According to DFT-PBEsol, Cs4Si2AsP3 (Cm) has an average ε<sub>∞</sub> of 5.992 and a polarization-averaged long-wavelength refractive index of 2.448. According to DFT-PBEsol, CsAgC2 (P42/mmc) has an average ε<sub>∞</sub> of 3.356, a polarization-averaged long-wavelength refractive index of 1.832 and a n<sub>e</sub> − n<sub>o</sub> of -0.220.